crystal & case & theory & bond distance of the new Si-Ge bond in the product state [Å] & bond distance of the new H-Ge bond in the product state [Å] \\
\hline
bare Ge(001)-(2×1) surface, biaxial strain −1.5% & reaction SiH3CH3(g) → SiH2CH3* + H* (dissociative adsorption) at the two atoms of one dimer (bare Ge and bare Ge), surface supercell of 2.48 nm² & r2SCAN+rVV10 & 2.38 & 1.54 \\